First-principles data

Crystal  Case  Theory  Remark  Δγ_GB (specific resistance change from the clean GB) [fΩ m²]  Specific resistance [fΩ m²]  Mean electron reflectivity [%]  Specific Landauer conductance (per unit area) [×10¹⁵ S/m²]
Ag_Al substitution at the Σ3 (111)[11̄0] STGB in CsCl-type RuAl  solute concentration per unit boundary area: 1.62 nm⁻²  LAK + Landauer transport  the same calculation in r2SCAN missed its lab check on pure metals' clean boundaries; may not be converged  -0.25  1.27  63.8  0.5008
Ni impurity in a Σ5(001) twist boundary of FCC Cu  solute in place of Cu, solute density per area 1.56 nm⁻²  LAK + Landauer transport  the same calculation in r2SCAN missed its lab check on pure metals' clean boundaries; the solute hardly binds there; the solute's site lies off the boundary plane; may not be converged  0.018  0.174  16.1  0.9259
Ru substituting for Al at the Σ11 (113)[11̄0] symmetric tilt grain boundary of L1₂ Al₃Sc  solute concentration per unit boundary area: 1.81 nm⁻²  r2SCAN + Landauer transport  this method missed its lab check on pure metals' clean boundaries; the solute hardly binds there; the solute's site lies off the boundary plane; the functionals differ widely on the added resistance; may not be converged  0.040  1.78  50.5  0.2839
Si at the Σ19 (116)[1-10] symmetric tilt grain boundary in bcc W  substituting for W, 3.23 solute atoms per nm²  LAK + Landauer transport  the same calculation in r2SCAN missed its lab check on pure metals' clean boundaries; the functionals differ widely on the added resistance; may not be converged  -0.040  1.53  54.1  0.3543
P solute at the fcc Ir Σ7 (321)[1̄11] STGB  solute in place of Ir, solute density per area 1.21 nm⁻²  PBEsol+SOC + Landauer transport  the same calculation in r2SCAN missed its lab check on pure metals' clean boundaries; may not be converged  0.019  0.762  59.3  0.7784
Mo substituting for Ni at the Σ3 (111)[1-10] symmetric tilt grain boundary in CsCl-type NiAl  3.52 solute atoms per nm²  r2SCAN + Landauer transport  this method missed its lab check on pure metals' clean boundaries; may not be converged  0.408  1.11  54.5  0.4919
P at the Σ9 (114)[11̄0] symmetric tilt boundary in face-centred cubic Rh  solute in place of Rh, solute density per area 3.26 nm⁻²  LAK + Landauer transport  the same calculation in r2SCAN missed its lab check on pure metals' clean boundaries; the solute changed the boundary's structure; may not be converged  0.148  0.547  56.7  1.036
Ag_Al at the (211) twin boundary in θ-CuAl₂  solute concentration per unit boundary area: 1.36 nm⁻²  PBEsol + Landauer transport  the same calculation in r2SCAN missed its lab check on pure metals' clean boundaries; may include another fault beside the boundary; may not be converged  0.124  0.991  49.4  0.4989